Computed values

With HSE, we obtain for a V_O centre in the near-interface region of the SiO2/4H-SiC(11-20) system (0.6 Å from interface 2 in a-SiO2, coordinated by 1 C and 1 Si) (remark: one site in one model; this method missed its lab check; includes rebonding) a vertical level above valence band of 4H-SiC (charge +1 to 0) of 2.18 eV, a relaxation energy after the vertical transition (charge +1 to 0) of 1.08 eV and a mass-weighted displacement ΔQ between the charge states (+1/0) of 10.4 amu^½ Å.

With HSE, we obtain for an O vacancy near the interface of Al2O3 on 4H-SiC(0001) (5.3 Å into the amorphous Al2O3 from interface 2, the C face, (000-1), of 4H-SiC against Al2O3, at a site bonded to 3 Al) (remark: one site in one model; a metastable level; not converged with the cell's size; this method missed its lab check; includes rebonding) a vertical level above valence band of 4H-SiC (charge +1 to 0) of 3.15 eV, a relaxation energy after the vertical transition (charge +1 to 0) of 1.42 eV, a vertical level above valence band of 4H-SiC (charge 0 to +1) of 0.10 eV, a relaxation energy after the vertical transition (charge 0 to +1) of 1.63 eV and a mass-weighted displacement ΔQ between the charge states (+1/0) of 4.2 amu^½ Å.